{"formula": "zinc-blende InP", "sg": "F-43m", "case": "nearest-neighbor B_In–H_i pair, in the q = -1 charge state", "xc": "r²SCAN", "remark": "such values missed their lab check, which had only other elements; one k-point can split like atoms by about 0.3 eV", "initial-state P 2p core-level binding-energy shift relative to the perfect crystal, averaged over 3 atoms 2.1 Å from the defect center [eV]": -0.02, "initial-state In 3d core-level binding-energy shift relative to the perfect crystal, averaged over 3 atoms 3.3 Å from the defect center [eV]": -0.30, "P 2p XPS binding energy shift from the pristine host (initial-state approximation, one atom 3.4 Å away from the defect center) [eV]": -0.83, "initial-state P 2p core-level binding-energy shift relative to the perfect crystal, averaged over 3 atoms 3.9 Å from the defect center [eV]": -0.28, "initial-state In 3d core-level binding-energy shift relative to the perfect crystal, averaged over 4 atoms 4.2 Å from the defect center [eV]": -0.07, "initial-state In 3d core-level binding-energy shift relative to the perfect crystal, averaged over 3 atoms 5.1 Å from the defect center [eV]": -0.46}